Computed values

| crystal | case | method | remark | result |
|---|---|---|---|---|
| CH₂CCC* on Co/Si-terminated CoSi(100) | - | rev-vdW-DF2 | - | closest C(ads)–Si(surf) contact 1.82 Å; closest C(ads)–Co(surf) contact 1.99 Å; length of the longest C-C bond within the adsorbed species 1.48 Å; C–H bond distance in the adsorbate 1.09 Å |
| CH₂NH adsorbed on the silicon-terminated (021) face of the C49 polymorph of TiSi₂ (a axis shortest, b axis longest) | - | rev-vdW-DF2 | the surface itself rearranges | closest C(ads)–Si(surf) contact 1.90 Å; closest N(ads)–Ti(surf) contact 2.19 Å; C–H bond distance in the adsorbate 1.10 Å; C–N bond distance in the adsorbate 1.49 Å; N–H bond distance in the adsorbate 1.03 Å |
| CH₂CHC adsorbed on the (010) surface of NiSi with mixed Ni/Si termination (lattice parameters b < a < c) | - | rev-vdW-DF2 | - | closest C(ads)–Si(surf) contact 1.90 Å; closest C(ads)–Ni(surf) contact 2.23 Å; length of the longest C-C bond within the adsorbed species 1.52 Å; C–H bond distance in the adsorbate 1.10 Å |
| surface-bound CH₃C(O)CHCCH₂ on PtSi (011) in the b < a < c axis setting, Si-terminated | - | rev-vdW-DF2 | - | closest C(ads)–Si(surf) contact 1.89 Å; closest O(ads)–Si(surf) contact 1.78 Å; length of the longest C-C bond within the adsorbed species 1.48 Å; C–O bond distance in the adsorbate 1.32 Å |
| acetone adsorbed on bare CoSi2(111), ending in a Si-Co-Si trilayer | associative (non-dissociative) adsorption at 0.91 nm⁻² | r2SCAN+rVV10 | a bond of the surface opens | shortest bond length between an C atom of the adsorbate and an Si atom of the surface 1.95 Å; shortest bond length between an O atom of the adsorbate and an Si atom of the surface 1.67 Å; largest change in C-O bond length on adsorption 0.253 Å |
| CHCHC adsorbed on Si-terminated ZrSi2(021) (axes c < a < b) | - | rev-vdW-DF2 | - | closest C(ads)–Si(surf) contact 1.86 Å; closest C(ads)–Zr(surf) contact 2.29 Å; length of the longest C-C bond within the adsorbed species 1.42 Å; C–H bond distance in the adsorbate 1.10 Å |
| HCHO adspecies on the Si termination of Mo₃Si(110) | - | rev-vdW-DF2 | - | closest C(ads)–Si(surf) contact 1.96 Å; closest O(ads)–Mo(surf) contact 1.96 Å; C–H bond distance in the adsorbate 1.11 Å; C–O bond distance in the adsorbate 1.41 Å |
| SiHCH₂CHCH₂ adspecies on the Si termination of NiSi₂(111) | - | rev-vdW-DF2 | - | closest C(ads)–Si(surf) contact 1.97 Å; closest Si(ads)–Ni(surf) contact 2.38 Å; shortest Si_ads–Si_surf distance 2.40 Å; length of the longest C-C bond within the adsorbed species 1.57 Å; C–Si bond distance in the adsorbate 1.90 Å; Si–H bond distance in the adsorbate 1.50 Å |
| CH3C adsorbed on Si-terminated tetragonal WSi2(112) | - | rev-vdW-DF2 | - | closest C(ads)–Si(surf) contact 1.84 Å; closest C(ads)–W(surf) contact 2.29 Å; carbon–carbon bond length in the adsorbate 1.52 Å; C–H bond distance in the adsorbate 1.10 Å |
| cyclo[CH₂CH₂CH₂CHCH] ring adsorbed on Si-terminated IrSi(011) (b < a < c setting) | - | rev-vdW-DF2 | - | closest C(ads)–Si(surf) contact 1.94 Å; length of the longest C-C bond within the adsorbed species 1.59 Å |
| adsorbed cyclo-CH₂CH₂CH₂CH₂CHCH on hexagonal MoSi₂(10-11) with Si termination | - | rev-vdW-DF2 | - | closest C(ads)–Si(surf) contact 1.91 Å; length of the longest C-C bond within the adsorbed species 1.54 Å |
| cyclic CH₂CH₂CH₂CHCH adsorbed on Si-terminated Mo₅Si₃(110) | - | rev-vdW-DF2 | - | closest C(ads)–Si(surf) contact 1.93 Å; length of the longest C-C bond within the adsorbed species 1.56 Å |